Task: estimate the DFT-r2SCAN result for monoclinic Zn₂PF in P2₁, No. 4.
Answer: electronic contribution to the dielectric constant from r2SCAN 6.77

Q: What does DFT-r2SCAN give for orthorhombic LaYO₂Te in Cmcm, No. 63?
A: The electronic contribution to the dielectric constant from r2SCAN is 6.28.

Task: estimate the DFT-r2SCAN result for tetragonal Li₂MgI₄ in I-42m, No. 121.
Answer: electronic contribution to the dielectric constant from r2SCAN 3.21

Task: estimate the DFT-r2SCAN result for orthorhombic aluminum arsenite in Pnma, No. 62.
Answer: electronic contribution to the dielectric constant from r2SCAN 4.62

Q: What does DFT-r2SCAN give for elpasolite Cs₂NaBiF₆?
A: The electronic contribution to the dielectric constant from r2SCAN is 2.36.

Q: What does DFT-r2SCAN give for hexagonal YAl₃C₃ in P6₃/mmc, No. 194?
A: The electronic contribution to the dielectric constant from r2SCAN is 10.14.

Q: What does DFT-r2SCAN give for tetragonal CaLu₂Se₄ in I4₁/amd, No. 141?
A: The electronic contribution to the dielectric constant from r2SCAN is 6.20.

Task: estimate the DFT-r2SCAN result for trigonal WMo₂Se₄S₂ in P3m1, No. 156.
Answer: electronic contribution to the dielectric constant from r2SCAN 12.12

Q: What does DFT-r2SCAN give for orthorhombic TlCuZrSe₃ in Cmcm, No. 63?
A: The electronic contribution to the dielectric constant from r2SCAN is 11.35.

Task: estimate the DFT-r2SCAN result for monoclinic Si₁₇N₂₁ in C2/m, No. 12.
Answer: electronic contribution to the dielectric constant from r2SCAN 4.27

Task: estimate the DFT-r2SCAN result for tetragonal RbHg₂AsBr₂ in P-4m2, No. 115.
Answer: electronic contribution to the dielectric constant from r2SCAN 6.70

Q: What does DFT-r2SCAN give for hexagonal In₂GaAlO₆ in P-6m2, No. 187?
A: The electronic contribution to the dielectric constant from r2SCAN is 3.85.

Q: What does DFT-r2SCAN give for CuZn4PS3 in P3m1?
A: The electronic contribution to the dielectric constant from r2SCAN is 7.72.

Task: estimate the DFT-r2SCAN result for rhombohedral sodium azide.
Answer: electronic contribution to the dielectric constant from r2SCAN 2.27
In the lab, it shows an electronic permittivity of 2.2.

Q: What does DFT-r2SCAN give for monoclinic RbCu₃Br₂Cl₂ in C2, No. 5?
A: The electronic contribution to the dielectric constant from r2SCAN is 3.64.

Q: What does DFT-r2SCAN give for Cu3VO4 in I-42m?
A: The electronic contribution to the dielectric constant from r2SCAN is 10.19.

Q: What does DFT-r2SCAN give for monoclinic ZCTC in C2, No. 5?
A: The electronic contribution to the dielectric constant from r2SCAN is 2.30.

Task: estimate the DFT-r2SCAN result for monoclinic BiGaO₃ in Pc, No. 7.
Answer: electronic contribution to the dielectric constant from r2SCAN 4.29

Task: estimate the DFT-r2SCAN result for CsGaS₂-mC16.
Answer: electronic contribution to the dielectric constant from r2SCAN 3.67

Q: What does DFT-r2SCAN give for hexagonal RbCd(CO₃)F in P-6m2, No. 187?
A: The electronic contribution to the dielectric constant from r2SCAN is 2.71.

Q: What does DFT-r2SCAN give for tetragonal AgHgAuI₄ in I-4, No. 82?
A: The electronic contribution to the dielectric constant from r2SCAN is 6.01.

Q: What does DFT-r2SCAN give for rhombohedral rubidium beryllium fluoroborate in R-3c, No. 167?
A: The electronic contribution to the dielectric constant from r2SCAN is 2.16.

Task: estimate the DFT-r2SCAN result for orthorhombic K₃Ag₂Cl₅ in Imm2, No. 44.
Answer: electronic contribution to the dielectric constant from r2SCAN 2.89

Task: estimate the DFT-r2SCAN result for orthorhombic HgSnS₃ in C222₁, No. 20.
Answer: electronic contribution to the dielectric constant from r2SCAN 6.31

Task: estimate the DFT-r2SCAN result for RbNa2Nb3O9 in Amm2.
Answer: electronic contribution to the dielectric constant from r2SCAN 4.82

Task: estimate the DFT-r2SCAN result for orthorhombic strontium tellurite in Ama2, No. 40.
Answer: electronic contribution to the dielectric constant from r2SCAN 4.01

Q: What does DFT-r2SCAN give for BiMgO(BO3) in Pnma?
A: The electronic contribution to the dielectric constant from r2SCAN is 3.74.

Q: What does DFT-r2SCAN give for alpha-AgGaO2 in R-3m?
A: The electronic contribution to the dielectric constant from r2SCAN is 5.54.

Task: estimate the DFT-r2SCAN result for Ge3SeS2 in Pnma.
Answer: electronic contribution to the dielectric constant from r2SCAN 9.90

Task: estimate the DFT-r2SCAN result for orthorhombic tin(II) fluoride.
Answer: electronic contribution to the dielectric constant from r2SCAN 3.24

Task: estimate the DFT-r2SCAN result for 6R-lead(II) iodide.
Answer: electronic contribution to the dielectric constant from r2SCAN 5.50
When PbI2 (P-3m1) is measured, the electronic permittivity is 6.1 (in the basal plane, infrared reflectivity).

Q: What does DFT-r2SCAN give for tetragonal BaAu₂O₄ in I4₁/a, No. 88?
A: The electronic contribution to the dielectric constant from r2SCAN is 5.84.